HSE06 on r²SCAN geometries predicts that an O atom (bonded to 2 In and 1 Zn at 1.96 to 2.08 Å) in low-density a-InGaZnO4 model with ρ = 4.75 g·cm⁻³ (no defects, quench #5) (remark: such values missed their lab check; a learned potential made the glass) has a C_Q (e²qQ/h) of ¹⁷O of 4.48 MHz.